Calculated properties

Q: What does DFT-PBEsol give for Cs₂CuF₄ [I4/mmm]?
A: The formation energy is -2.3 eV/atom.

Q: What does MACE-MPA-0 (machine-learned potential) give for NaRuO₃ [R3̄c] (remark: not the ground state)?
A: The formation energy is -1.3 eV/atom.